First-principles data

With EV93, we obtain for C6H18SSi2 (C2/c) a calculated Eg (direct) of 5.249 eV.

Calculations on Ti4AuZn3 (P4/mmm) with DFT-HSE06 yield a calculated bandgap energy of 0.00 eV.